compound; symmetry; system; method; remark; result
reaction Rh(EtCp)(chd)(g) + 26 HCOOH(g) → Rh(s) + 39 CO(g) + 43/2 H2(g) + 13 H2O(g); -; chd: 1,3-cyclohexadiene; CCSD(T) with measured sublimation enthalpies; -; reaction enthalpy at 298 K 21.67 eV
4-formula-unit SrTiO3 perovskite supercell with 3 Ba substituted for Sr; -; lowest arrangement found, (001) film clamped to the lattice of SrMoO3, space group Pm, pseudocubic axes a ≤ b, single domain at 0 K and fixed strain; DFT-LDA; "the same calculation in r2SCAN+rVV10 missed its lab check; for one orientation of the dopants; seems to include a switch that may be irreversible; the cell is polar, so this may be a frozen ferroelectric's response; omits the quantum motion that keeps real SrTiO3 non-polar"; "permittivity between fields of ±1 MV/cm (normal to the film) 264; polarization induced by 1 MV/cm (normal to the film, in the stiffer sense) 6.60 μC/cm²; energy density stored at 1 MV/cm (normal to the film, in the stiffer sense) 2.99 J/cm³"
bare Ru(0001); -; reaction NiCp2 → Ni(C5H5)* + C5H5* (NiCp2 = bis(cyclopentadienyl)nickel), 1.01 nm² cell; optB88-vdW//r2SCAN+rVV10; "r2SCAN+rVV10 missed its lab check on barriers; a higher saddle may lie on the way; crowded by its periodic images; the adsorbed molecule has a nearly broken bond"; activation barrier (from the adsorbed state) 0.25 eV
dissociative electron capture by gaseous AlH(NiPr2) to give Al(NiPr2) + H⁻; -; -; ωB97M-V//ωB97X-D3(BJ); not checked against measurements; thermochemical threshold energy at 0 K 0.84 eV
gas-phase dissociative ionization e⁻ + SiCpF2 → SiCpF + F⁺ + 2 e⁻; -; -; r2SCAN-D4//ωB97X-D3(BJ); not checked against measurements; thermochemical threshold energy at 0 K 22.04 eV
orthorhombic Pca2₁ Hf0.25Zr0.75O2; -; unstressed, a single quasi-random Zr24Hf8O64 supercell, uniform P reversal in which polar and spacer layers trade places; DFT-LDA; not checked against measurements; spontaneous polarization (half the charge switched along c) 56.5 μC/cm²
Mo vacancy near the interface of h-BN on monolayer MoS2; -; 3.1 Å into the monolayer MoS2 from interface 2, at a site bonded to 6 S, Fermi level at the VBM of monolayer MoS2, against bcc Mo; HISS; "one site in one model; not converged with the cell's size; a hybrid's energy for a metal is a doubtful reference; not checked against measurements"; formation energy (charge -2) 10.54 eV
zinc-blende AlAs; F-43m; interstitial Ni, neutral; PBEsol (partly with r2SCAN force constants) + T-matrix; "not checked against measurements; rough, as an atom is too loosely held to be harmonic"; resonant phonon-scattering frequency 1.5 THz
(001)-(2×1) surface of Si, clean away from the reaction site; -; reaction Br* + H* → HBr(g) (recombinative desorption) at the two atoms of one dimer (Si-Br and Ge-H), 2.36 nm² slab cell; RPBE//r2SCAN+rVV10; not checked against measurements; reaction energy (to the separated products) 1.87 eV
O-terminated TiN(111) with 1 ML O on the sites of the next N layer and H on 1/3 of the O atoms; -; "tricarbonyl(trimethylenemethane)ruthenium adsorbed on a full inhibitor layer of trimethoxy(propyl)silane (bound by Si(nPr)(OMe)3 + H* → SiC5H13O2* + CH4O; 1.8 per nm²), less one molecule per cell,, lateral cell area: 1.62 nm²"; transition-state theory on r2SCAN+rVV10; "not checked against measurements; with estimated vibrations"; "Arrhenius activation energy of molecular desorption (250 °C) 0.71 eV; log10 of the prefactor of molecular desorption in s⁻¹ (250 °C) 17.6; log10 of the rate constant of molecular desorption in s⁻¹ (150 °C) 9.0; log10 of the rate constant of molecular desorption in s⁻¹ (250 °C) 10.7; log10 of the rate constant of molecular desorption in s⁻¹ (350 °C) 11.8"
low quartz (SiO2); -; magnesium atom occupying a silicon lattice site next to hydrogen in an interstitial position, total magnetic moment 1 μB for q = -2 and 0 μB for q = -3; HSE06 hybrid DFT; "one charge is never the lowest (negative U); the pair isn't bound at some charges; an unsure charge correction; such energies were too low in their lab check"; "vertical photoionization energy (electron release from charge -3) 4.61 eV; vertical emission energy if radiative (hole capture at charge -3) 3.21 eV"
ferroelectric Pca2_1 ZrO2(001) film sandwiched between C-terminated TaC(111) electrodes under short-circuit conditions; -; single-domain slab with 8 cation planes, rock-salt-structured TaC strained to match it, abrupt contacts, P = 0 for cubic fluorite; r2SCAN+rVV10; "not checked against measurements; an electrode reconstructed"; "out-of-plane zero-field polarization of the structure in the film's middle (counted from cubic fluorite) 60.1 μC/cm²; electric displacement field in the film's middle 60.1 μC/cm²; out-of-plane strain in the film's middle (relative to the bulk at the same in-plane lattice) -0.8 %"
gaseous SiMe(NEt2); -; name: (diethylamido)(methyl)silicon; binary-encounter-Bethe (BEB) theory on Hartree-Fock orbitals with an ωB97M-V threshold; not checked against measurements; "peak total electron-impact ionization cross section 19.2 Å²; electron energy at the peak of the ionization cross section 71 eV"
the aqueous cleavage of the Si-N bond of Si(NH2)3-NH2 (a cluster model of silicon nitride) by H2SO4; -; 3 further explicit waters, etchant at 1 mol/L, its parts already together, an alternative to the lowest path found, associative path; LC-ωPBE-D3(BJ)/SMD//B3LYP-D4; "this method missed its lab check; ωB97M-V's Si-N barriers are far below those from measured etch rates"; Gibbs energy barrier at 25 °C (largest rise from the reactants or any minimum reached first) 38.1 kJ/mol
m-phase HfO2 (P21/c) containing lanthanum at 6.25% and tantalum at 6.25% of all cations; -; relaxed lattice parameters and positions (zero stress), one Hf28La2Ta2O64 SQS, no configurational averaging; DFT-LDA; not checked against measurements; energy relative to the polar Pca21 phase -28.3 meV per formula unit
e + ZnCl(NSi2H6) → Cl + Zn(NSi2H6)+ + 2e (dissociative ionization, gas phase); -; -; ωB97M-V//ωB97X-D3(BJ); not checked against measurements; thermochemical threshold energy at 0 K 12.68 eV
amorphous 2:3:1 indium-gallium-zinc oxide; -; "Ga atom (with a share of the trapped electrons; neighbours O at 1.91, 1.98, 1.98 and 2.03 Å; nearest metal In at 2.83 Å; 3.22 Å from the defect) at interstitial H (charge -1; as a hydroxyl; nearest metals Ga at 2.5 Å, Ga at 2.6 Å, Ga at 2.6 Å, In at 2.9 Å and In at 2.9 Å)"; HSE06 on r2SCAN geometries; "such values missed their lab check; a learned potential made the glass; it may ionize in a larger cell; metals trap two of the electrons, and in HSE06 such forms are almost never as stable as charge +1"; "quadrupole coupling C_Q of ⁷¹Ga 14.2 MHz; field-gradient asymmetry η 0.75"
In on Sn's site beside a vacancy of S in free-standing monolayer 1T-SnS2; -; -; r2SCAN+rVV10; -; most stable charge with Fermi level in mid gap 1 e
amorphous 2:1:2 indium-gallium-zinc oxide; -; "In atom (bonded to 5 O; 2.87 Å from the defect) at interstitial H (charge +1; as a hydroxyl; nearest metals In at 2.6 Å, Zn at 2.7 Å, In at 2.7 Å, In at 2.7 Å and In at 2.8 Å)"; r2SCAN meta-GGA; "not checked against measurements; a learned potential made the glass; without the cell's charged background, about 0.2 eV higher per unit of positive charge; with the core hole its sign may differ"; "initial-state In 1s binding-energy shift (relative to its element's mean in the defect-free film) 0.64 eV; initial-state In 1s binding-energy shift (relative to the same atom without the defect) 0.13 eV"
Si(110), with one H on each top Si atom, after adsorbing 0.8 HCl per nm²; -; reaction HCl(g) → HCl(surface, split or whole), 1.25 nm² cell; rev-vdW-DF2//r2SCAN+rVV10; "r2SCAN+rVV10 missed its lab check on metals; a rebuilt layer, which a real surface needn't reach"; mean reaction energy (from zero up to this coverage) -0.45 eV
Pt(111)/w-Al0.67Sc0.33N(0001)/Pt(111) capacitor in short circuit; -; 8 cation planes thick, ordered alloy with zigzag chains of the rarer cation, fcc Pt strained to fit the film, abrupt single-domain model, with 1/3 N removed for each outermost cation at its top interface, polarized away from the top interface, planes counted from the interface that the polarization points away from; r2SCAN+rVV10; not checked against measurements; "mean cation Bader charge in cation plane 7 2.23 e; mean cation Bader charge in cation plane 8 2.18 e"
reaction H2O + Zn(OH)(OSn(OH)3)(H2O)2 → Sn(OH)4 + Zn(OH)2(H2O)2 in water; -; 1 mol dm⁻³ in pure water, undissociated forms, no explicit solvent; LC-ωPBE-D3(BJ)/SMD//B3LYP-D4; checked against only a few measurements; Gibbs energy of reaction at 25 °C -1.9 kJ/mol
wurtzite GaN; P63mc; Si on Ga's site next to interstitial F, charge 0, atom: Si with 1 F at 1.79 Å and 4 N at 1.83 to 1.85 Å, part of the defect; r2SCAN meta-GGA; -; Bader charge of Si (ground state) 3.05 e
the gas-phase reaction RuCpEt(CO)2 + H2O → RuEt(OH)(CO)2 + CpH; -; -; CCSD(T)//PBE0-D3(BJ); not checked against measurements; reaction enthalpy at 298 K 194.9 kJ/mol